Computed values

Q: What does MN12-SX give for Ba5Sb2OTe [P4/mmm]?
A: The theoretical band gap Eg is 1.00 eV.

Task: estimate the r²SCAN result for 33R-silicon carbide (at 4 GPa).
Answer: theoretical Eg (direct) 3.561 eV
In the lab, SiC (cubic, F-43m) at ambient pressure shows a smallest direct gap of 6.0 eV (300 K).